DFT results

With r2SCAN+rVV10, we obtain for SnIn6Br8 (space group R-3) a B_0 of 14 GPa.